Calculations on orthorhombic SrCuZnF7 [Imma] with r2SCAN yield a net magnetic moment of 0.00 μB per atom.

Calculations on monoclinic Mn4Si3 [P2/m] with r2SCAN yield a net magnetic moment of 1.47 μB per atom.

With r²SCAN+rVV10, we obtain for monoclinic Sn2SiO6 [P21] a net magnetic moment of 0.00 μB per atom.

Calculations on trigonal Tl2MoSe4 [P31m] with r2SCAN yield a net magnetic moment of 0.00 μB per atom.

Calculations on tetragonal CsCeMnCl7 [P42/mmc] with r²SCAN+U yield a net magnetic moment of 0.00 μB per atom.

Calculations on rhombohedral LiHgTe2 [R-3m] with r²SCAN+rVV10 yield a net magnetic moment of 0.00 μB per atom.

Calculations on rhombohedral FeCrO3 [R-3] with r²SCAN+U yield a net magnetic moment of 0.40 μB per atom.

Calculations on monoclinic lanthanum indium oxide [C2/m] with r2SCAN yield a net magnetic moment of 0.00 μB per atom.

Calculations on cubic Mn2WSi [Fm-3m] with r2SCAN yield a net magnetic moment of 0.00 μB per atom.

With r2SCAN, we obtain for monoclinic Y4MnN5 [C2/m] a net magnetic moment of 0.00 μB per atom.

With r²SCAN+U, we obtain for monoclinic BeMnF6 [Cc] (remark: the magnetic order is undecided) a net magnetic moment of 0.38 μB per atom.

With r2SCAN, we obtain for tetragonal LuCoC [P4/mmm] a net magnetic moment of 0.00 μB per atom.

With r2SCAN, we obtain for tetragonal Fe2Rh3Al5 [P4/mmm] a net magnetic moment of 0.00 μB per atom.

Calculations on monoclinic SrTiO [P2/c] with r2SCAN yield a net magnetic moment of 0.00 μB per atom.

Calculations on trigonal LaMg3N3 [P-31m] with r2SCAN yield a net magnetic moment of 0.00 μB per atom.

With r2SCAN, we obtain for Sr3Ta3Ni4 [R-3m] (remark: the magnetic order is undecided) a net magnetic moment of 0.00 μB per atom.

As measured, FeSi (phase not stated) has a saturation moment per atom of 0.1 μB (5 K, disordered alloy, per Fe atom, magnetisation measurements). Calculations on ε-FeSi [P213] with r2SCAN (remark: the magnetic order is undecided) yield a net magnetic moment of 0.00 μB per atom.

Calculations on MgCr6Sn [Cmcm] with r2SCAN yield a net magnetic moment of 0.00 μB per atom.

Calculations on Ca2C [Fm-3m] with r2SCAN yield a net magnetic moment of 0.00 μB per atom.

With r2SCAN, we obtain for tetragonal Ba2LaAg2 [P4/mmm] (remark: the magnetic order is undecided) a net magnetic moment of 0.06 μB per atom.

With r²SCAN+U, we obtain for monoclinic Pt2CrTiO6 [Pm] a net magnetic moment of 0.00 μB per atom.

With r²SCAN+rVV10, we obtain for trigonal In2HfGeTe6 [P-3] a net magnetic moment of 0.00 μB per atom.

With r²SCAN+rVV10, we obtain for CdI2-type cobalt dibromide a net magnetic moment of 0.00 μB per atom.

Calculations on trigonal Cu4AlP2 [P3m1] with r²SCAN+rVV10 yield a net magnetic moment of 0.00 μB per atom.

With r²SCAN+rVV10, we obtain for tetragonal BaSr2PbO [P4/mmm] a net magnetic moment of 0.00 μB per atom.

With r²SCAN+rVV10, we obtain for trigonal GaSi2Sb [P3] a net magnetic moment of 0.00 μB per atom.

Calculations on Cu5InO4 [P21/c] with r²SCAN+rVV10 yield a net magnetic moment of 0.00 μB per atom.

Calculations on tetragonal SrW5Si3 [I4/mmm] with r2SCAN yield a net magnetic moment of 0.00 μB per atom.

With r²SCAN+rVV10, we obtain for monoclinic PdTe5 [P2/m] a net magnetic moment of 0.00 μB per atom.

With r2SCAN, we obtain for orthorhombic CaHfSe3 [Pnma] a net magnetic moment of 0.00 μB per atom.

Calculations on orthorhombic BiRuO4 [Pbcn] with r2SCAN yield a net magnetic moment of 0.00 μB per atom.

With r2SCAN, we obtain for cubic NbGe [P213] a net magnetic moment of 0.00 μB per atom.